Computed values

* ordered Al0.5Ga0.5S (Cm, monoclinic): PET-OMat-S+D3(BJ) (machine-learned potential) bulk modulus B 28 GPa
* V3Mo5 (P4/mmm, tetragonal): SevenNet-0 (machine-learned potential) lowest zone-center optical phonon frequency (negative if imaginary) 46.28 cm^-1
* Sn3Ge2Si (I-4m2): SevenNet-0 (machine-learned potential) enthalpy of formation 0.07 eV atom⁻¹
* Rh2CuV (Fm-3m): r²SCAN+SOC enthalpy of formation -0.33 eV atom⁻¹